{"compound": "LaBi2O4Br", "space_group": "P4/mmm", "method": "vdW-DF-cx", "lowest q = 0 optical phonon frequency ν_opt (minus sign if imaginary) [1/cm]": 55.32}
{"compound": "tetragonal Ag2GaLaPt", "space_group": "I4mm, no. 107", "method": "PET-MAD-S 1.6 (machine-learned potential)", "lowest q = 0 optical phonon frequency ν_opt (minus sign if imaginary) [1/cm]": 80.85}
{"compound": "TaSi2", "space_group": "Fddd", "method": "PBEsol", "lowest q = 0 optical phonon frequency ν_opt (minus sign if imaginary) [1/cm]": 144.8}
{"compound": "Ga2Se2Te", "space_group": "R-3m", "method": "r2SCAN+rVV10", "lowest q = 0 optical phonon frequency ν_opt (minus sign if imaginary) [1/cm]": -46.98}